{"compound": "Ge2 N9 Ti6", "space_group": "P-3m1, no. 164", "method": "r²SCAN", "least plasma energy over polarisations [eV]": 0.11, "ratio of the second-greatest to the greatest of the three principal plasma energies": 1, "share of sunlight that a flat surface absorbs [%]": 41, "transmittance of daylight through a film 10 nm thick [%]": 80, "plasmonic quality −ε1/ε2 at 800 nm": 4.02, "reflectance at 800 nm [%]": 86}